Computed values

Compound; System; Functional; Remark; Result
amorphous InGaZnO4 (a-InGaZnO4); "O atom (bonded to 2 In and 1 Ga; 3.40 Å from the defect) at interstitial H (charge +1; as a hydroxyl; nearest metals Ga at 2.4 Å, Zn at 2.5 Å, In at 2.7 Å, Ga at 2.8 Å and In at 3.1 Å)"; r2SCAN; "such values missed their lab check; a learned potential made the glass"; "C_Q(¹⁷O) 5.26 MHz; quadrupolar asymmetry parameter η_Q 0.48"
a-InGaZnO (In:Ga:Zn = 2:1:1); "O atom (bonded to 3 In and 1 Ga; 2.83 Å from the defect) at an O vacancy holding one H (charge -1; as H on metal; the missing O was bonded to 4 In; nearest metals In at 1.9 Å, In at 2.4 Å, In at 2.7 Å, In at 2.9 Å and In at 3.5 Å)"; r2SCAN; "such values missed their lab check; a learned potential made the glass; it may ionize in a larger cell; metals trap two of the electrons, and in HSE06 such forms are almost never as stable as charge +1"; "C_Q(¹⁷O) 2.48 MHz; quadrupolar asymmetry parameter η_Q 0.73"
a-InGaZnO (In:Ga:Zn = 10:1:1); "O atom (bonded to 2 In and 1 Ga; 3.07 Å from the defect) at an O vacancy (charge 0; the missing O was bonded to 3 In; nearest metals In at 1.7 Å, In at 2.1 Å, In at 2.1 Å, In at 3.1 Å and In at 3.6 Å)"; HSE06 on r2SCAN geometries; "such values missed their lab check; a learned potential made the glass"; C_Q(¹⁷O) 5.22 MHz
amorphous gallium zinc oxide with an atomic Ga:Zn ratio of 1:1; "O atom (bonded to 1 Ga and 3 Zn; 2.93 Å from the defect) at an O vacancy (charge 0; the missing O was bonded to 2 Ga and 2 Zn; nearest metals Ga at 1.4 Å, Ga at 1.6 Å, Zn at 2.3 Å, Zn at 2.8 Å and Zn at 2.9 Å)"; LAK on r2SCAN geometries; "such values missed their lab check; a learned potential made the glass"; C_Q(¹⁷O) -1.96 MHz
a-InGaZnO (In:Ga:Zn = 2:2:1); "O atom (bonded to 1 In, 1 Ga and 1 Zn; 3.05 Å from the defect) at interstitial H (charge +1; as a hydroxyl; nearest metals In at 2.6 Å, In at 2.8 Å, In at 2.9 Å, In at 3.0 Å and Ga at 3.1 Å)"; r2SCAN; "such values missed their lab check; a learned potential made the glass; the sign means little, as η is near 1"; "C_Q(¹⁷O) -4.59 MHz; quadrupolar asymmetry parameter η_Q 0.92"
amorphous indium gallium oxide with an atomic In:Ga ratio of 1:1; "O atom (bonded to 4 In; to 3 In without the defect; 2.98 Å from the defect) at an O vacancy holding one H (charge +1; as H on metal; the missing O was bonded to 1 In and 2 Ga; nearest metals Ga at 1.7 Å, In at 2.2 Å, Ga at 2.8 Å, In at 3.4 Å and Ga at 3.6 Å)"; HSE06 on r2SCAN geometries; "such values missed their lab check; a learned potential made the glass; includes a lasting rearrangement of the glass"; C_Q(¹⁷O) -3.87 MHz
a-InGaZnO (In:Ga:Zn = 1:3:6); "O atom (bonded to 4 Zn; 3.08 Å from the defect) at interstitial H (charge -1; as a hydroxyl; nearest metals Zn at 2.4 Å, Zn at 2.7 Å, In at 2.7 Å, In at 2.7 Å and In at 2.8 Å)"; LAK on r2SCAN geometries; "such values missed their lab check; a learned potential made the glass; metals trap two of the electrons, and in HSE06 such forms are almost never as stable as charge +1; includes a lasting rearrangement of the glass"; C_Q(¹⁷O) -1.43 MHz
a-InGaZnO (In:Ga:Zn = 3:1:2); "O atom (bonded to 3 In and 1 Zn; 2.41 Å from the defect) at an O vacancy (charge +2; the missing O was bonded to 2 In and 1 Zn; nearest metals Zn at 2.0 Å, In at 2.3 Å, In at 2.6 Å, Ga at 3.2 Å and Zn at 3.3 Å)"; LAK on r2SCAN geometries; "such values missed their lab check; a learned potential made the glass"; C_Q(¹⁷O) 2.86 MHz
amorphous In-Ga-Zn oxide (In:Ga:Zn = 2:1:2); "O atom (of a hydroxyl; neighbours Zn at 1.94 Å (which has 4 O), Ga at 2.14 Å (5 O), In at 2.25 Å (4 O); H at 1.001 Å; 1.0 Å from the defect) at interstitial H (charge -1; as a hydroxyl; nearest metals Zn at 2.4 Å, Ga at 2.5 Å, Ga at 2.6 Å, In at 2.8 Å and Ga at 2.8 Å)"; HSE06 on r2SCAN geometries; "such values missed their lab check; a learned potential made the glass; the structure isn't a minimum in HSE06; it may ionize in a larger cell; metals trap two of the electrons, and in HSE06 such forms are almost never as stable as charge +1; includes a lasting rearrangement of the glass"; "C_Q(¹⁷O) -3.77 MHz; quadrupolar asymmetry parameter η_Q 0.33"
amorphous Ga2O3 (a-Ga2O3); "O atom (bonded to 3 Ga; 2.04 Å from the defect) at interstitial H (charge -1; as a hydroxyl; nearest metals Ga at 2.5 Å, Ga at 2.5 Å, Ga at 2.6 Å, Ga at 2.7 Å and Ga at 2.7 Å)"; HSE06 on r2SCAN geometries; "such values missed their lab check; a learned potential made the glass; metals trap two of the electrons, and in HSE06 such forms are almost never as stable as charge +1; includes a lasting rearrangement of the glass"; C_Q(¹⁷O) 5.60 MHz
a-InGaZnO (In:Ga:Zn = 5:1:6); "O atom (bonded to 2 In and 2 Zn; 3.77 Å from the defect) at interstitial H (charge -1; as a hydroxyl; nearest metals Zn at 2.3 Å, Zn at 2.3 Å, Zn at 2.5 Å, In at 2.6 Å and Ga at 2.7 Å)"; LAK on r2SCAN geometries; "such values missed their lab check; a learned potential made the glass; it may ionize in a larger cell; metals trap two of the electrons, and in HSE06 such forms are almost never as stable as charge +1; includes a lasting rearrangement of the glass; the sign means little, as η is near 1"; C_Q(¹⁷O) 0.92 MHz
amorphous In-Ga-Zn oxide (In:Ga:Zn = 1:3:2); O atom (bonded to 2 In and 2 Zn at 1.92 to 2.14 Å), defect-free, quenched sample 7; r2SCAN; "such values missed their lab check; a learned potential made the glass"; "C_Q(¹⁷O) 2.84 MHz; quadrupolar asymmetry parameter η_Q 0.68"
a-InGaZnO (In:Ga:Zn = 1:2:1); "O atom (bonded to 2 In and 1 Ga; 3.70 Å from the defect) at an O vacancy holding two H (charge 0; as two H on metals; the missing O was bonded to 1 Ga and 3 Zn; nearest metals Zn at 1.7 Å, Zn at 1.9 Å, Zn at 1.9 Å, Ga at 2.4 Å and In at 3.5 Å)"; HSE06 on r2SCAN geometries; "such values missed their lab check; a learned potential made the glass; includes a lasting rearrangement of the glass"; C_Q(¹⁷O) 5.88 MHz
amorphous indium zinc oxide with an atomic In:Zn ratio of 1:1; O atom (bonded to 2 In and 2 Zn at 1.94 to 2.18 Å) (the higher in coupling of 2 such), defect-free, quenched sample 2; r2SCAN with semicore states; "such values missed their lab check; a learned potential made the glass"; C_Q(¹⁷O) 2.74 MHz
amorphous indium zinc oxide with an atomic In:Zn ratio of 1:3; O atom (bonded to 3 In and 1 Zn at 2.06 to 2.25 Å), defect-free, quenched sample 4; r2SCAN; "such values missed their lab check; a learned potential made the glass"; "C_Q(¹⁷O) 3.44 MHz; quadrupolar asymmetry parameter η_Q 0.79"
amorphous In-Ga-Zn oxide (In:Ga:Zn = 1:1:2); O atom (bonded to 1 In, 1 Ga and 1 Zn at 1.88 to 2.06 Å), defect-free, quenched sample 5; HSE06 on r2SCAN geometries; "such values missed their lab check; a learned potential made the glass"; C_Q(¹⁷O) 5.58 MHz
amorphous gallium zinc oxide with an atomic Ga:Zn ratio of 5:1; O atom (bonded to 3 Ga at 1.84 to 1.89 Å), defect-free, quenched sample 1; HSE06 on r2SCAN geometries; "such values missed their lab check; a learned potential made the glass"; C_Q(¹⁷O) 5.20 MHz
amorphous gallium zinc oxide with an atomic Ga:Zn ratio of 1:5; "O atom (bonded to 3 Zn; 3.45 Å from the defect) at an O vacancy (charge 0; the missing O was bonded to 4 Zn; nearest metals Zn at 1.5 Å, Zn at 1.6 Å, Zn at 2.3 Å, Zn at 2.4 Å and Zn at 3.6 Å)"; HSE06 on r2SCAN geometries; "such values missed their lab check; a learned potential made the glass"; C_Q(¹⁷O) 3.46 MHz
amorphous indium zinc oxide with an atomic In:Zn ratio of 5:1; O atom (bonded to 4 In at 2.12 to 2.35 Å), defect-free, quenched sample 2; r2SCAN with semicore states; "such values missed their lab check; a learned potential made the glass"; C_Q(¹⁷O) 2.53 MHz